When LaBN₂ (P1̄) (+3% (010) biaxial strain, out-of-plane dimension fixed) is calculated with GGA-PBEsol, the mean distance to the nearest neighbour is 1.722 Å, the shortest distance from La to its first shell of neighbours is 2.420 Å and the longest distance from La to its first shell of neighbours is 3.093 Å.